First-principles data

When AsB5N2P2 [Cm] is calculated with BEEF-vdW, the cell volume per atom is 10 Å³/atom.